DFT results

| formula | symmetry | system | functional | remark | result |
|---|---|---|---|---|---|
| clean Si(001)-2×1 | - | band of the scissor of NH2 bonded to Ge (one mode per cell) at the reacting site after the step NH3(g) → NH2* + H* (at neighbouring atoms of two dimers in one row (bare Ge and bare Ge)), 2.4 nm² cell | DFT-PBEsol | not checked against measurements; the product may have lower forms | infrared intensity (per cell, field normal to the surface) 7.1 km/mol |
| β-phase PbF2(111) | - | reaction Pb(PMe3)* + PMe3(g) → Pb(PMe3)2* at a top Pb atom (originally bonded to 7 F), 1.35 nm² cell | r2SCAN+rVV10 | not checked against measurements; a state may be metastable; crowded by its periodic images | reaction energy of the ligand's uptake 0.74 eV |
| one In atom on free-standing pristine monolayer h-BN, at 6% biaxial tension | - | - | r2SCAN+rVV10 | this method missed its lab check | binding energy (at its deepest site, against the free atom, positive if bound) 0.38 eV; energy relative to the free atom (at the transition state for passing through) 6.01 eV; energy relative to bulk In (at its deepest site) 2.26 eV; energy relative to bulk In (at the transition state for passing through) 8.65 eV |
| Al3Zr | I4/mmm | interstitial O next to a vacancy of Al, vacancy on the 4e Al site, D023 structure | PBEsol + defect scattering theory | not checked against measurements | residual resistivity in the dilute limit (averaged over directions) 51.9 μΩ cm per at.% |
| SnSSe (S-Sn-Se from the bottom) on ZrSe2 bilayer with the ZrSe2 layer on AbC and the SnSSe layer on BcA sites | - | sites lettered from the bottom, anions in capitals, strained to a common lattice | rev-vdW-DF2 with spin-orbit coupling | not checked against measurements; rough, as the gap is nearly or fully closed | valence band maximum relative to the vacuum above (at Γ) -5.424 eV; share of the valence band maximum on layer 1 from the bottom 100 %; share of the valence band maximum on layer 2 from the bottom 0.00 %; conduction band minimum relative to the vacuum above (at M) -5.401 eV; share of the conduction band minimum on layer 1 from the bottom 28 %; share of the conduction band minimum on layer 2 from the bottom 72 % |
| Si3N4 (amorphous, surface F: 4.3 nm⁻², surface NH: 4.3 nm⁻²) | - | etch step (*N)3SiF + FNO(g) → (*N)2SiF2 + *N(NO) (FNO breaking the Si-N back bond), at the Si that starts bonded to F at 1.58, N at 1.73, N at 1.77 and N at 1.80 Å, whose 1.77 Å bond breaks, 1.16 nm² cell | HSE06-D3(BJ)//r2SCAN+rVV10 | one patch of a glass that a learned potential made; one site of one small amorphous model; the surface is metastable, as it has a lower form | theoretical gap of the thin slab with its surface states (before the step) 4.97 eV; highest occupied level of the slab (before the step, relative to vacuum) -6.93 eV; lowest unoccupied level of the slab (before the step, relative to vacuum) -1.96 eV |
| SiO2 on strained Si0.75Ge0.25(110), lattice-matched in-plane to Si | - | Si dangling bond (backed by three Si, a centre of the Pb family) near the interface, 0.7 Å into the Si0.75Ge0.25 from interface 2, total charge 0, reaction: Si-H + HF → Si-F + H2 | r2SCAN + transition-state theory with a kT/h prefactor | one path at one site in one model; an end point may not be fully relaxed; the products have a lower arrangement; not checked against measurements | log10 of the zero-point-corrected reverse rate per second (at 125 °C) -1.8; log10 of the zero-point-corrected reverse rate per second (at 400 °C) 4.5 |
| ZnSe (F-43m) with Cl on 6.25% of the Se sites (1.4×10²¹ cm⁻³) | - | periodic array of neutral dopants, at the undoped r2SCAN lattice, no spin-orbit coupling | DFT-r2SCAN | the same calculation in HSE06 missed its lab check; the sampled k-points may miss some valleys | rise of the absorption edge (undoped host with as many electrons in jellium) 1.451 eV; optical effective mass (undoped host with as many electrons in jellium) 0.407 m_e; unscreened plasma energy (undoped host with as many electrons in jellium) 2.16 eV |
| zinc blende ZnSe | - | missing selenium atom complexed with nitrogen on the selenium site, charge -1, atom: N with 4 Zn at 1.91 to 1.98 Å, part of the defect | r2SCAN ΔSCF | such values missed their lab check | core-level N 1s binding-energy shift (relative to N on Se's site at charge -1) 0.15 eV; initial-state part of the N 1s shift (relative to N on Se's site at charge -1) 0.14 eV; final-state (screening) part of the N 1s shift (relative to N on Se's site at charge -1) 0.01 eV |
| gas-phase fragmentation of the BCl2(NiPr2)⁻ anion to BCl(NiPr2)⁻ and atomic chlorine | - | - | ωB97M-V//ωB97X-D3(BJ) | not checked against measurements; the ion is at best metastable; a dipole-bound anion wouldn't show in this basis | dissociation energy at 0 K 3.92 eV |
| fluorinated In2O3(111) surface of the bixbyite phase at a F coverage of 3.4 nm⁻² | - | reaction In* + 3 F* + 2 iPrOH(g) → In vacancy + InF(OiPr)2(g) + 2 HF(g) at a top In atom (originally bonded to 3 O and 3 F), 1.78 nm² cell | r2SCAN+rVV10 | this method missed its lab check on which materials etch | overall reaction energy per atom removed 7.06 eV |
| O interstitial near the amorphous Al2O3/amorphous In3GaZn2O8 interface | - | 2.7 Å into the amorphous In3GaZn2O8 from interface 1, bonded to 1 In + 1 O + 1 Zn at charge +1, bonded to 2 Ga + 1 In at charge -2 | DFT-r2SCAN | one site in one model; the defect moves or rebonds away from this site; not converged with the cell's size; the same calculation in HSE06 missed its lab check | effective correlation energy U (charge -1) -0.75 eV |
| 3C-silicon carbide | - | boron on the carbon site, net spin 1 μB at charge 0 and 0 μB at charge -1 | DD-r2SCAN | the carrier changes its orbital on the way; from an extrapolated curve; such barriers missed their lab check, and real ones can be far lower | classical capture barrier from the configuration-coordinate curves (hole capture at charge -1) 0.16 eV |
| O vacancy near the interface of a HfO2 and SiO2 bilayer on Si(001), HfO2 outermost | - | 1.7 Å into the amorphous SiO2 from interface 3, the second interface of SiO2 with HfO2, at a site bonded to 2 Si, Fermi level at the VBM of Si, against O2 molecules | DFT-HSE06 | one site in one model; not converged with the cell's size; not checked against measurements | formation energy (charge +2) 5.69 eV |
| aminated m-HfO2(001) surface with bridging NH2 and bridging OH coverages of 3.8 and 3.8 nm⁻², respectively | - | C atom (in C7H5CoO2; bonded to O and Co, and to N of the surface) of reacted CoCp(CO)2 (turned into C7H7CoNO2 (with NH2 from the slab, on Hf)), coverage 0.95 per nm² | r2SCAN+rVV10 | the surface is metastable, as it has a lower form; other products may be lower | bond length C-O 1.31 Å; bond length C-Co 1.84 Å; bond length C-N (to the surface) 1.33 Å; height above the adsorbate-free surface's top heavy atom 1.2 Å |
| Bi_Ta in a-Ru37Ta37N26 | - | mean over sites | DFT-r2SCAN | not checked against measurements; a learned potential made the glass; some hops differ from the host atom's; only 2 sites gave a value; sites were chosen for an easy hop of the host's atom | binding energy to a neighbouring Ta vacancy (positive if they attract) 0.32 eV; activation energy of the vacancy hop relative to Ta's own (barrier difference less binding) -1.05 eV |